Calculated properties

1. BC8 elemental silicon, (001) facet, 6.7 Å film, hydrogen-capped: HSE03 E_vac − E_VBM 4.66 eV
2. rutile hafnium(IV) oxide (P42/mnm), (001) facet, 9.6 Å film: GGA-PBE (remark: doubtful: it includes the strain energy of another functional's geometry) E_surf 1.87 J/m^2
3. Al3Ga2Sb5 (C2), (100) facet, 9.7 Å film: GGA-PBE (remark: doubtful: it includes the strain energy of another functional's geometry) E_surf 0.76 J/m^2
4. CdI2-type hafnium(IV) sulfide, substitutional antimony on the hafnium site, under +3% of biaxial strain in the (0001) plane, 1 in 9: r²SCAN+rVV10 (remark: doubtful) net spin magnetic moment per cell 0.521 Bohr magnetons, maximum local spin moment 0.072 Bohr magnetons
5. Be12Ti (C2/m), neutral beryllium-site vacancy (12-fold site), 26-atom cell, Be-rich: r2SCAN meta-GGA (remark: doubtful: it includes the strain energy of another functional's geometry) energy of formation 1.78 eV
6. C2NbZr (R-3m), substitutional titanium on the niobium site, 1 in 7: r2SCAN meta-GGA density of states N(E) averaged over approximately E_F ± 0.4 eV 0.280 states/eV per atom
7. niobium(IV) selenide (P63/mmc), sheet, 4 layers: r²SCAN+D3(BJ)-ATM energy of cleavage 0.33 J/m^2
8. Cu4Ag2GaSn (Amm2): PET-OMat-S (machine-learned potential) Voigt–Reuss–Hill shear modulus 28.52 GPa, Young's modulus (Voigt–Reuss–Hill average) 77.92 GPa, highest phonon frequency at q = 0 for the cell used in the calculation 206.6 cm-1, mixing energy relative to Cu6GaSn and Ag6GaSn in the P-6m2 structure 40.41 meV per atom, ν_VRH 0.366, v_L (polycrystal) 3.881 km/s
9. BCFe (P63mc): GGA-PBE density of states N(E) averaged over approximately E_F ± 0.2 eV 0.407 states/eV per atom, spin polarisation near the Fermi level -25.81 %, maximum local spin moment 2.552 Bohr magnetons
10. Hf2NbTaTe8 (C2/m): rev-vdW-DF2 mean atomic volume 27.9 Å^3/atom
11. HfNbO4 (P-4m2): GGA-PBE (remark: doubtful) density of states N(E) averaged over approximately E_F ± 0.4 eV 0.522 states/eV per atom
12. 2H-plumbous iodide, sheet, 1 layer: PBE+D3(BJ) energy of cleavage 0.20 J/m^2
13. diamond (carbon), aluminum on a lattice site, 1 in 54: GGA-PBEsol ΔE_sub 7.85 eV
14. PdS2 (Pbca), (010) surface, 8.4 Å film: GGA-PBEsol workfunction 4.97 eV
15. HfSe4Zr (P21/m), sheet, 2 layers: PET-OMat-S+D3(BJ) (machine-learned potential) energy of cleavage 0.46 J/m^2
16. WMo (Cmmm), (010) surface, 8.9 Å film: GGA-PBEsol density of states N(E) averaged over approximately E_F ± 0.2 eV 0.772 states/eV per atom